Calculated properties

r2SCAN predicts that Ba₂HgIn₃ intermetallic in Cm has a shear modulus of 22 GPa and a Young's modulus of 55 GPa. r²SCAN+rVV10 with HSE06 band edges predicts that hexagonal SrCuAs(101̄0) on cubic Si(100) has a valence offset (film less substrate) of 0.546 eV and a conduction offset (film less substrate) of -0.0450 eV. r²SCAN+rVV10 predicts that a fcc Ag(111)/tetragonal Zn₃P₂(101) stack, coincidence cell 3 (remark: this method failed a lab check: work of separation) has a work of separation of 1.18 J/m². r²SCAN+rVV10 predicts that a monoclinic BaBiO₃(111)/monoclinic As₂Se₃(010) stack, coincidence cell 2 has a work of separation of 0.598 J/m², a shortest distance across of 1.73 Å and an interface dipole of -0.617 eV. r²SCAN+rVV10 gives a hexagonal Y₅Ge₃(0001)/Mn5Si3-type Y₅Si₃(0001) stack a work of separation of 2.78 J/m², a shortest distance across of 3.03 Å and a contact potential of -1.25 eV. r²SCAN+rVV10 gives an orthorhombic LaCrO₃(001)/cubic InAs(110) stack a work of separation of 0.891 J/m², a shortest distance across of 2.16 Å and an interface dipole of -0.249 eV. r²SCAN+rVV10 predicts that a fluorite CaF₂(111)/cubic BaF₂(111) stack has a work of separation of 0.406 J/m², a shortest distance across of 2.20 Å and an interface dipole of 0.456 eV. r²SCAN+rVV10 with HSE06 band edges predicts that Cu(111) on top of LaOBr(001) has an electron barrier of 1.46 eV.